NNb₃Zn [Cmcm] was studied in DFT (r2SCAN), where its E_form equals -0.7 eV/atom.
SrMg3In2 [P6/mmm] was studied in r2SCAN+rVV10, where its E_form equals -0.2 eV/atom.
Within r2SCAN+rVV10, CeCu₂Na₂Te₄ [C2/m] is found to have an E_form of -0.9 eV/atom.
Hf₇O₃₂OsZr₈ [P1] was studied in DFT (r2SCAN), where its E_form equals -3.5 eV/atom.
B₂CaIr₂ [Fddd] was studied in DFT (r2SCAN), where its E_form equals -0.8 eV/atom.
Within DFT (r2SCAN), PbSnTe2 [P4/mmm] is found to have an E_form of -0.4 eV/atom.
Hf₇N₈W [Fm3̄m] was studied in r2SCAN+rVV10, where its E_form equals -1.7 eV/atom.
filled skutterudite Co₄KSb₁₂ was studied in r2SCAN+rVV10, where its E_form equals -0.2 eV/atom.
Within r2SCANh, Sc15InW16N48 [R3] is found to have an E_form of -1.0 eV/atom.
Within r2SCAN+rVV10, Ag₃Ga₃Hg₂Te₈ [P4̄] is found to have an E_form of -0.3 eV/atom.
Within DFT (r2SCAN), C₆Ti₅V [C2/m] is found to have an E_form of -0.9 eV/atom.
PSi₃₁Y₁₆ [Fmm2] was studied in DFT (r2SCAN), where its E_form equals -0.6 eV/atom.
Within DFT (r2SCAN), AgCuGeHgS₄ [I4̄] is found to have an E_form of -0.3 eV/atom.
Al₂As₃K₃ [P2₁/m] was studied in r2SCAN+rVV10, where its E_form equals -0.7 eV/atom.
Within DFT (r2SCAN), CuSn₂Zr [P4/nmm] is found to have an E_form of -0.3 eV/atom.
NbO₁₂Y₆ [R3̄] was studied in DFT (r2SCAN), where its E_form equals -3.6 eV/atom.
CaCu₄Zn₈ [I4/mmm] was studied in r2SCAN+rVV10, where its E_form equals -0.2 eV/atom.
Within DFT (r2SCAN), LiCuIn2Te4 [I-4] is found to have an E_form of -0.6 eV/atom.
Sc6TeO12 [R-3] was studied in DFT (r2SCAN), where its E_form equals -3.3 eV/atom.
B₁₆Ni₈O₄₈Sn₇Ti [R3̄] was studied in r2SCAN+U, where its E_form equals -2.2 eV/atom.
Within DFT (r2SCAN), GeNi₂Zn₃ [Fd3̄m] is found to have an E_form of -0.2 eV/atom.
Within DFT (r2SCAN), orthorhombic lead bismuth niobate is found to have an E_form of -2.2 eV/atom.
AlY₃ [Pm3̄m] was studied in DFT (r2SCAN), where its E_form equals -0.2 eV/atom.
Si₂Sm₂Tm [P4/mbm] was studied in DFT (r2SCAN), where its E_form equals -0.8 eV/atom.
Within r2SCAN+rVV10, cubic perovskite BaSiO3 [Pm-3m] is found to have an E_form of -2.8 eV/atom. Measurements on BaSiO3 (P212121) find a formation enthalpy of -1597 kJ/mol, or -3.31 eV/atom (298 K).
CrSe₅Ta [P2₁/m] was studied in r2SCAN+rVV10, where its E_form equals -0.7 eV/atom.
O₁₈Ta₃Y₇ [P1̄] was studied in DFT (r2SCAN), where its E_form equals -3.7 eV/atom.
CuMgF5 [C2/c] was studied in DFT (r2SCAN), where its E_form equals -2.5 eV/atom.
Within r2SCAN+rVV10, Ge5TeSe4 [R3m] is found to have an E_form of -0.1 eV/atom.
Within DFT (r2SCAN), TmBi2O4Br [P4/mmm] is found to have an E_form of -2.2 eV/atom.
Within r2SCAN+rVV10, AlAsTeZn [R3m] is found to have an E_form of -0.5 eV/atom.
CRh₄ [R3̄m] (without spin polarization) was studied in DFT (r2SCAN), where its E_form equals 0.3 eV/atom.